DFT results

Crystal	System	Functional	Remark	¹⁷O quadrupole coupling C_Q (eQV_zz/h) [MHz]
melt-quenched amorphous InGaZnO₄ (quench rate 270 K/ps)	O atom (bonded to 1 In and 2 Ga; 3.39 Å from the defect) at an O vacancy holding one H (charge +1; as H on metal; the missing O was bonded to 1 In, 1 Ga and 2 Zn; nearest metals Ga at 1.9 Å, Zn at 2.0 Å, In at 2.1 Å, Zn at 2.6 Å and Ga at 3.5 Å)	HSE06 on r2SCAN geometries	such values missed their lab check; a learned potential made the glass	5.20